DFT results

compound	symmetry	theory	remark	result	experiment
Cd2HgS3	P3m1	Stillinger-Weber (force field)	-	shear modulus (Hill average) 34.89 GPa; Young's modulus (Hill average) 88.46 GPa; elastic constant C11 113.5 GPa; elastic constant C12 39.51 GPa; elastic constant C13 36.88 GPa; elastic constant C33 117.8 GPa	-
germanium (Ge)	-	GGA-PBE	-	shear modulus (Hill average) 42.72 GPa; Young's modulus (Hill average) 103.2 GPa; elastic constant C11 102.4 GPa; elastic constant C12 37.01 GPa; elastic constant C44 51.09 GPa; Poisson's ratio (Hill average) 0.208	shear modulus 54.5 GPa (isotropic aggregate from single-crystal elastic constants), Young's modulus 132 GPa, C11 128.4 GPa (single crystal, 298 K, adiabatic), C12 49.23 GPa, C44 67.3 GPa (single crystal, 298 K), Poisson's ratio 0.27 (298 K)
ScIn₂Al₂GaN₆	Cm	PET-OMat-S (machine-learned potential)	-	shear modulus (Hill average) 69.49 GPa; Young's modulus (Hill average) 180.5 GPa; highest zone-centre vibration of the computed cell 709.1 cm⁻¹; energy of mixing from ScIn2Ga3N6 and ScIn2Al3N6 in the Cm structure -5.295 meV/atom; Poisson's ratio (Hill average) 0.298; longitudinal speed of sound in a polycrystal 6.909 km/s	-
Cu3MgCd2P4	P-42m	SevenNet-0 (machine-learned potential)	-	shear modulus (Hill average) 19.54 GPa; Young's modulus (Hill average) 54.20 GPa; highest zone-centre vibration of the computed cell 332.6 cm⁻¹	-
Al₂TaNbO₈	Cm	MACE-MPA-0 (machine-learned potential)	-	shear modulus (Hill average) 73.48 GPa; Young's modulus (Hill average) 192.3 GPa; highest zone-centre vibration of the computed cell 888.4 cm⁻¹; energy of mixing from AlTaO4 and AlNbO4 in the C2/m structure 0.917 meV/atom; Poisson's ratio (Hill average) 0.308; longitudinal speed of sound in a polycrystal 7.173 km/s	-
Al₂NP	P3m1	GGA-PBE	doubtful	shear modulus (Hill average) 55.73 GPa; Young's modulus (Hill average) 143.2 GPa; elastic constant C11 177.3 GPa; elastic constant C12 76.70 GPa; elastic constant C13 64.51 GPa; elastic constant C33 239.7 GPa	-
In₂TeSe	P6₃mc	rev-vdW-DF2	-	shear modulus (Hill average) 12.14 GPa; Young's modulus (Hill average) 30.97 GPa; elastic constant C11 52.48 GPa; elastic constant C12 16.53 GPa; elastic constant C13 11.00 GPa; elastic constant C33 32.23 GPa	-
Sn₂SiGe₃	Cm	PET-OMAD-S (machine-learned potential)	-	shear modulus (Hill average) 28.53 GPa; Young's modulus (Hill average) 73.28 GPa; highest zone-centre vibration of the computed cell 360.8 cm⁻¹; energy of mixing from SnSi2 and SnGe2 in the C2/m structure 4.713 meV/atom	-